Simulation summary

Task: estimate the HSE06 result for RbKNaCuF6 (space group F-43m).
Answer: largest spin moment on one atom 1.244 μB

Task: estimate the BEEF-vdW result for RhAsTe (space group P213).
Answer: bulk modulus 107 GPa

Task: estimate the HSE06 result for a two-dimensional structure of orthorhombic TlBr (space group Cmcm, No. 63) (4-layer-thick film).
Answer: ionization potential 5.53 eV

Task: estimate the N12 result for a (10$\bar{1}$0) slab of CaPtAl (about 12 Å thick, orientation given in the ordered crystal's axes, with zirconium in place of the outermost calcium).
Answer: density of states within about 0.2 eV of the Fermi level 0.602 states/eV per atom

Q: What does BEEF-vdW give for tetragonal Ti$_{5}$Co$_{3}$Al$_{2}$ (space group P4/mmm, No. 123) (remark: doubtful)?
A: The net magnetic moment is 0.07 μB per atom.

Task: estimate the LDA result for the (100) surface of SrScSn (space group P4/nmm) (7.2 Å film).
Answer: density of states within about 0.2 eV of the Fermi level 1.518 states/eV per atom

Q: What does vdW-DF-cx give for the (11-20) surface of NiCuF6 (space group R-3) (9.7 Å film)?
A: The net magnetic moment is 0.20 μB per atom.

Q: What does LDA give for the (10$\bar{1}$0) face of hexagonal La$_{2}$Zn$_{6}$Ge$_{3}$ (space group P$\bar{6}$2m, No. 189) (6.6 Å thick film) (remark: doubtful: it includes the strain energy of another functional's geometry)?
A: The surface energy is 1.15 J/m².